SevenNet-0+D3(BJ) (machine-learned potential) gives rhombohedral Ca1 F6 Re1 (R$\bar{3}$) a lowest optical-branch frequency at the BZ center (negative for an imaginary mode) of 80.57 1/cm.
HISS gives monoclinic Al3 As1 In3 P5 (Cm) a theoretical electronic band gap of 2.63 eV.